DFT results

We ran DFT (PBE) on a sheet of Bi2In2Se3TeS2 (remark: doubtful) and found that its VBM depth below vacuum is 5.99 eV.
When Y6AlC2Pb in P4/mmm (biaxial ε∥ = -3%, (001) plane) is calculated with r2SCAN meta-GGA, the total DOS at the Fermi energy is 0.274 states/eV per atom.
When HfTaSi2 in R-3m is calculated with TPSS, the average DOS within approximately ±0.2 eV of the Fermi level is 0.534 states/eV per atom and the average Fermi velocity is 4.689 10⁵ m/s.
When EuGe2-type BaSi2 (biaxial ε∥ = -1.5%, (0001) plane) is calculated with r2SCAN meta-GGA, the average DOS within approximately ±0.2 eV of the Fermi level is 0.265 states/eV per atom, the average Fermi velocity is 5.787 10⁵ m/s, the elastic strain energy is 5.200 meV atom⁻¹ and the mean in-plane normal stress in the tension-positive convention is -2.235 GPa.
When Al5GaP6 in P31m is calculated with DFT (PBEsol), the crystal density is 2.647 g/cm3, the average nearest-neighbor distance ⟨dNN⟩ is 2.363 Å, the lattice parameter along the a axis is 6.681 Å, the c-axis length is 6.338 Å and the mean distance d_avg of the 4 nearest atoms from the P site is 2.367 Å.
We ran PBE+D3(BJ) on WMo3Se8 in P-6m2 (+0.5% uniaxial deformation along [1-100]) and found that its elastic strain energy is 0.273 meV atom⁻¹ and its uniaxial tensile stress (negative in compression) is 0.883 GPa.
We ran DFT (PBE) on BaMgSe2 in R-3m and found that its lowest zone-centre optic mode frequency (negative when imaginary) is 89.34 cm^-1 and its average high-frequency dielectric constant is 6.404.
Measurements on unstrained KNbO3 (cubic perovskite, Pm-3m) find a density of 4.634 g/cm³ (calculated from crystal structure). We ran DFT (PBEsol) on cubic perovskite KNbO3 (biaxial ε∥ = -2%, (001) plane) and found that its crystal density is 4.875 g/cm3, its average nearest-neighbor distance ⟨dNN⟩ is 2.126 Å, its shortest Nb–neighbor distance in the first coordination shell is 1.953 Å, its maximum first-shell bond length around niobium is 2.009 Å and its lattice strain Δd/d0 of the (001) planes is 0.782 %.